Calculated properties

We ran DD-PBE0 on HSE06 geometries on Na at the Ga position in GaAs (gallium(III) arsenide) (charge -1, spin 1/2, about C3v symmetry, nucleus: As with 3 Ga at 2.44 Å and 1 Na at 2.68 Å, with the most spin) (remark: the isotropic part lacks core polarization) and found that its Fermi contact hyperfine constant of ⁷⁵As is 32.1 MHz and its axial hyperfine interaction parameter b for ⁷⁵As (where A∥ = a + 2b) is 163 MHz.

When P on Si's site near the interface of SiO2 on Si0.75Ge0.25(001) strained to Si (1.1 Å into the amorphous SiO2 from interface 1, at a site bonded to 4 O, Fermi level at the VBM of Si0.75Ge0.25, against black P and Si) is calculated with HISS (remark: one site in one model; not checked against measurements), the formation energy, charge state +1 is 2.88 eV, the formation energy, charge state 0 is 4.97 eV and the formation energy, charge state -1 is 5.34 eV.

We ran r²SCAN-D4/SMD//B3LYP-D4 with no outer waters on the aqueous conversion of [VO(C3H3O4)(C3H4O4)(OH)]⁺ (distorted octahedral, singlet, ligand bound by 4 carboxyl O, protonated at carboxyl O ×3) to [VO(C3H3O4)(C3H4O4)(OH)(H2O)]⁺ (octahedral, singlet, ligand bound by 3 carboxyl O, protonated at carboxyl O ×3) (balanced by liquid water; ligand, in any protonation state: malonate) (remark: not checked against measurements) and found that its standard Gibbs energy difference (products − reactants) at 25 °C is 18.8 kJ/mol.

We ran DD-r²SCAN on interstitial H next to interstitial O in β-Ga2O3 [C2/m] (net spin 1 μB at charge +2 and 0 μB at charge +1) (remark: the pair isn't bound at some charges; the host also self-traps holes; such values missed their lab check) and found that its vertical photoionisation energy for hole release from charge state +2 is 3.39 eV.

We ran r²SCAN on r²SCAN+rVV10 geometries on a surface O atom (bonded to In, and to B of the adsorbate; 0.1 Å above the adsorbate-free surface's top heavy atom) beside the adsorbed product of the step O-BCl2* + H2O → O-BCl(OH)* + HCl (earlier: BCl3 binds at O-H and loses Cl as HCl) on amorphous InGaZnO$_{4}$ with a surface OH density of 6.9 nm⁻² (coverage 0.86 per nm²) (remark: one small patch, and a learned potential made the glass; the surface is metastable, as it has a lower form; the product may have lower forms) and found that its O Bader charge (ground state) is -1.46 e and its atoms-in-molecules (AIM) charge on O with the core vacancy present and its charge counted is -0.84 e.

We ran harmonic transition-state theory on r²SCAN+rVV10//rev-vdW-DF2 on the reaction Ti(C6H6)2* → Ti(C6H6)* + C6H6* on Si-terminated C54-TiSi2(111) precovered with 3.9 N(CH3)2 per nm² (1.82 nm² cell) (remark: the same calculation in rev-vdW-DF2 missed its lab check on clean surfaces' barriers; the barrier may be too high, as the path starts above the reactants' lowest state; the layer rearranges into a higher form than its reference, and a lower one may exist; the search may have missed a lower arrangement of the layer; DFT didn't follow the whole path; may be too fast, as any rise to the separated fragments isn't counted) and found that its log₁₀ of the forward rate constant k$_{f}$ (s⁻¹) at 200 °C is -10.9, its log₁₀ of the forward rate constant k$_{f}$ (s⁻¹) at 300 °C is -7.0, its log₁₀ of the forward rate constant k$_{f}$ (s⁻¹) at 400 °C is -4.4 and its base-10 logarithm of the reaction probability per incident gas molecule at 300 °C, if not blocked by the layer is -18.9.

We ran optB88-vdW//rev-vdW-DF2 on Al(CH$_{3}$)$_{2}$Cl(ad) → Al(CH$_{3}$)$_{2}$(ad) + Cl(ad) on Al/Rh-terminated RhAl(110) precovered with CH$_{3}$ at 7.9 × 10¹⁴ cm⁻² (1.01 nm² cell) (remark: the same calculation in rev-vdW-DF2 missed its lab check on clean surfaces' barriers; the saddle has no imaginary mode on a rigid slab; the layer rearranges into a higher form than its reference, and a lower one may exist; it binds differently on the clean surface) and found that its TS energy shift, covered minus clean surface, gas-referenced is 3.04 eV.

We ran PBEsol on r²SCAN geometries on Zn at the C position in Ta$_{2}$C (ditantalum carbide) [P-3m1] (rich limits set by the pure elements or spontaneous vacancies, ignoring other compounds) (remark: not checked against measurements) and found that its solution energy of Zn under Ta-rich conditions, relative to bulk Zn is 4.07 eV and its solution energy of Zn under C-rich conditions, relative to bulk Zn is 6.07 eV.

When CF$_{2}$ adsorbed on the bare a-HfO$_{2}$ surface (a = amorphous) (coverage 0.84 per nm², intact) is calculated with r²SCAN+rVV10 (remark: one small patch, and a learned potential made the glass; at best metastable, as a reacted form is lower in r2SCAN+rVV10), the sum of the net atomic Bader charges over the adsorbate is -0.15 e and the vacuum level shift upon adsorption is 0.31 eV.

We ran HSE06 on r²SCAN geometries on an H atom (neighbours Zn at 1.68 Å (which has 3 O), In at 1.96 Å (4 O); nearest O at 2.87 and 2.93 Å) at an O vacancy holding one H (charge +1; as H on metal; the missing O was bonded to 2 In and 2 Zn; nearest metals Zn at 1.9 Å, In at 2.3 Å, Zn at 2.6 Å, In at 2.7 Å and Zn at 3.1 Å) in amorphous InZnO_x (In/Zn = 1/2) (remark: such values missed their lab check, which had only other elements; a learned potential made the glass) and found that its ²H quadrupole coupling constant C_Q is 0.041 MHz and its EFG asymmetry parameter η is 0.80.

When the Sr–Ti complex (Sr$_{\mathrm{Zr}}$–Ti$_{\mathrm{Zr}}$) in monoclinic zirconium oxide (in its lowest form at each charge) is calculated with HSE06 hybrid DFT (remark: not checked against measurements), the ΔE$_{f}$ (q = -2, E$_{F}$ = E$_{VBM}$) at a hydrostatic volume change ΔV/V$_{0}$ = -1.5% is 206 meV, the ΔE$_{f}$ (q = -2, E$_{F}$ = E$_{VBM}$) at a hydrostatic volume change ΔV/V$_{0}$ = +1.5% is -183 meV, the formation enthalpy change of the defect in charge state -2 with -2% equibiaxial strain in the (001) plane, Fermi energy at the valence-band edge is 384 meV, the formation enthalpy change of the defect in charge state -2 with +2% equibiaxial strain in the (001) plane, Fermi energy at the valence-band edge is -326 meV, the change in defect formation energy at -1% strain under uniaxial stress along [100], charge state -2, Fermi level at the VBM is 123 meV and the change in defect formation energy at +1% strain under uniaxial stress along [100], charge state -2, Fermi level at the VBM is -126 meV.

We ran DFT (PBEsol) on Br at the C position in 3C-carborundum [F-43m] (charge +1) (remark: from a small supercell, whose images affect the defect strongly) and found that its isotropic on-site force constant of Br is 12.6 eV/Å².